- CdZnO₂(112̄0) surface (P3m1), 6.9 Å thick film: MACE-MPA-0+D3(BJ) (machine-learned potential) surface energy 0.88 J/m2
- dinickel silicide(110) surface (Fm3̄m), 9.4 Å thick film: DFT-r2SCAN (remark: doubtful: it includes the strain energy of another functional's geometry) surface energy 1.75 J/m2
- KMnS₂(001) surface (C2/c), 12.2 Å thick film: DFT-PBE surface energy 0.54 J/m2
- Ga5P2As2Sb (Cm), (010) surface, 6.0 Å film: DFT-PBEsol surface energy 0.73 J/m2